DFT results

compound & space group & case & theory & result & observed \\
\hline
zinc-blende ZnSe & F-43m & - & G0W0 with the Wannier-Mott model (from r2SCAN) & lowest direct exciton energy (G0W0+BSE) 2.74 eV & - \\
orthorhombic Zn3H2Cl4 & Fdd2, no. 43 & - & HSE06 & computed electronic band gap 6.03 eV & - \\
cubic ordered Cs0.5Rb0.5MnH3 & Fm-3m, no. 225 & - & r2SCAN+rVV10 & net magnetization 0.00 μB per atom & - \\
KAu5S4 & I4/m & - & HSEsol & computed electronic band gap 1.81 eV & - \\
monoclinic HgPb2O2Br2 & C2/m, no. 12 & - & r2SCAN+rVV10 & volume 23.0 Å^3/atom & - \\
rhombohedral ReWLi2O6 & R3, no. 146 & - & r2SCAN & volume 10.2 Å^3/atom & - \\
monoclinic ordered CrTa0.5Nb0.5O4 & P2, no. 3 & - & r2SCAN & ρ_calc 5.85 g/cm^3; energy above the lowest-energy combination of other phases 45 meV/atom; E_coh 6.40 eV per atom & - \\
orthorhombic Mn4KAsSe3 & Amm2, no. 38 & double counting: following, kelvin: 600 & PBEsol+DMFT at 600 K & minimum of the magnetic-ion character at the VBM and at the CBM (DMFT, 0 if gapless or if the gap is set by a wide band) 37 % & - \\
FeThO3F2 & C2/c & - & r2SCAN & ρ_calc 6.17 g/cm^3; energy above the lowest-energy combination of other phases 118 meV/atom; E_coh 5.96 eV per atom & - \\
monoclinic Li2GeN2 & P21/c, no. 14 & - & r2SCAN+rVV10 & heat of formation -0.58 eV per atom & - \\
monoclinic CoZr3Si3 & C2/m, no. 12 & - & r2SCAN & ρ_calc 6.00 g/cm^3; energy above the lowest-energy combination of other phases -3 meV/atom; E_coh 6.04 eV per atom; electronic density of states at the Fermi level N(EF) 0.37 per eV per atom & - \\
monoclinic Fe2O5P & C2/c, no. 15 & - & r2SCAN+U & ρ_calc 4.11 g/cm^3; energy above the lowest-energy combination of other phases -13 meV/atom & Fe2O5P (α, Pnma): density = 4.039 g/cm³ (single crystal) \\
tetragonal Ag6La4O4Se5 & I4/mmm, no. 139 & - & HSE06 & computed electronic band gap 1.19 eV & - \\
tetragonal NiCoUSi2 & P4/nmm, no. 129 & - & r2SCAN & volume 14.8 Å^3/atom & - \\
hexagonal GaNbTi & P63/mmc, no. 194 & - & r2SCAN & computed electronic band gap 0.00 eV & - \\
antiperovskite Mg3AsN & Pm-3m, no. 221 & - & r2SCAN+rVV10 & net magnetization 0.00 μB per atom & - \\